With GGA-PBEsol, we obtain for NbRh (Pmma) a mean density of states in a window of roughly ±0.2 eV centred on E_F of 1.010 states/eV per atom and a mean magnitude of the group velocity on the Fermi surface of 4.031 10⁵ m/s. With GGA-PBEsol, we obtain for hexagonal MoP a mean density of states in a window of roughly ±0.2 eV centred on E_F of 0.386 states/eV per atom and a mean magnitude of the group velocity on the Fermi surface of 6.273 10⁵ m/s.